With r2SCAN+rVV10, we obtain for $\mathrm{Ni_{Al}}^{0}$ (site 3 of 9) in trigonal Al$_9$NiPt$_5$ in P3m1 (45-atom supercell, elemental reference states) an energy of formation of 2.08 eV. With MS2, we obtain for $\mathrm{Sn_{Pb}}^{0}$ (site 2 of 3) in tetragonal SnPb$_3$Se$_2$Te$_2$ in P4mm (32-atom supercell, elemental reference states) (remark: doubtful: it includes the strain energy of another functional's geometry) an energy of formation of 0.33 eV. With DFT-PBEsol, we obtain for $\mathrm{Br_{Y}}^{0}$ in a sheet of yttrium(III) bromide (YBr$_3$) (32-site supercell, μ_Br at the Br-rich limit) an energy of formation of 1.51 eV. Calculations on $\mathrm{Ga_{i}}^{0}$ in orthorhombic GaIn$_6$N$_7$ in Imm2 (28-atom supercell, elemental reference states) with PBEsol+D3(BJ) (remark: doubtful: it includes the strain energy of another functional's geometry) yield an energy of formation of 3.80 eV. With DFT-PBEsol, we obtain for $\mathrm{V_{Cr}}^{0}$ in tetragonal CrWTa$_4$ in P4/mmm (24-atom supercell, elemental reference states) an energy of formation of 2.39 eV. With DFT-r2SCAN, we obtain for a neutral Sc-on-Fe antisite in Sc2FeAu in P4/mmm (32-atom cell, from the pure elements) an energy of formation of 0.90 eV. With DFT-r2SCAN, we obtain for a neutral Ba vacancy in BaLaCuS2Se in Cmcm (36-atom cell, from the pure elements) an energy of formation of 6.43 eV. With PET-OMat-S (machine-learned potential), we obtain for $\mathrm{V_{Zn}}^{0}$ in trigonal Zn$_3$Cu$_2$AuHf$_3$ in P31m (27-atom supercell, elemental reference states) an energy of formation of 1.62 eV.